First-principles data

According to rev-vdW-DF2, the elementary step N₂H₄* + Cl* → NH₂NH* + HCl* on Ru(0001) (remark: not checked against measurements) has a reaction energy relative to isolated adsorbed species, without coadsorbate interactions of 1.27 eV.
According to rev-vdW-DF2, the elementary step MoO₂(CH₃)I* + H* → MoO₂I* + CH₄* on Mo(321) (remark: this method puts whole depositions too far uphill) has a reaction energy relative to isolated adsorbed species, without coadsorbate interactions of 0.63 eV.